First-principles data

crystal & space group & case & theory & result \\
\hline
CuNi$_{2}$ & P$\bar{3}$m1, No. 164 & - & PW91 & net moment 0.30 μB per atom \\
Nb$_{2}$AsP & Pc, No. 7 & P = 12 GPa & DFT (PBE) & volume 15.8 Å³ per atom \\
NiRu$_{3}$ & Immm, No. 71 & - & DFT (PBEsol) & volume 12.8 Å³ per atom \\
VNbN$_{2}$ & Pmma, No. 51 & - & DFT (PBE) & volume 9.8 Å³ per atom \\